| crystal | space group | system | theory | result |
|---|---|---|---|---|
| Cr2B | I4/mcm | Sb substituting for Cr, 1 in 16 | AM05 | density of states within about 0.4 eV of the Fermi level 0.822 states/eV per atom |
| holmium dodecaboride | Fm-3m, cubic | - | r²SCAN | density of states within about 0.4 eV of the Fermi level 0.170 states/eV per atom; spin polarisation near the Fermi level -59.10 %; largest spin moment on one atom 3.932 μB |
| AlB2 | P6/mmm | Cr substituting for Al, 4.17% Cr | r²SCAN | density of states within about 0.4 eV of the Fermi level 0.134 states/eV per atom |
| Ca2Pt4GaSn3 | P-4m2, tetragonal | - | r2SCAN+SOC | density of states within about 0.4 eV of the Fermi level 0.467 states/eV per atom |